We ran r2SCAN on a (110) slab of HfZrTi2N4 (P4mm) (4.4 Å thick) and found that its workfunction is 2.79 eV.
We ran r2SCAN+D3(BJ) on a freestanding sheet of In2SSeTe (Cm) (2 layers thick) (remark: doubtful) and found that its workfunction is 5.17 eV.